DFT results

## Ta$_2$C (P$\bar{3}$m1), iron interstitial (Fe$_\text{i}$)
PBEsol on r2SCAN geometries results
μ(Fe): 0.76 μB

## MoP (P$\bar{6}$m2), iron interstitial (Fe$_\text{i}$)
PBEsol on r2SCAN geometries results
μ(Fe): 0 μB

## V$_2$N (P$\bar{3}$1m), iron diffusing by the vacancy mechanism, replacing vanadium, with a vanadium-site vacancy as its partner
optB86b-vdW on r2SCAN geometries results
magnetic moment of the iron atom in the minimum-energy configuration: 1.07 μB

## TaSi$_2$ (P6$_2$22), iron dopant on a tantalum site (Fe$_\text{Ta}$)
optB86b-vdW on r2SCAN geometries results
μ(Fe): 0 μB

## Ti$_2$AlN (P6$_3$/mmc), iron diffusing by the vacancy mechanism, replacing aluminum, with an aluminum-site vacancy as its partner
DFT (r2SCAN) results
Fe magnetic moment at the saddle point: 2.83 μB
transition-state relaxation volume: 0.5 Å3
minimum Fe-Ti distance at the transition state: 2.78 Å
minimum Fe-Al distance at the transition state: 2.88 Å

## ZrSi2 (Cmcm), Fe migration by the interstitial mechanism, axes c < a < b
PBEsol on r2SCAN geometries results
Fe magnetic moment at the saddle point: 0 μB

## WC (P$\bar{6}$m2), iron dopant on a tungsten site (Fe$_\text{W}$)
RPBE on r2SCAN geometries results
μ(Fe): 0 μB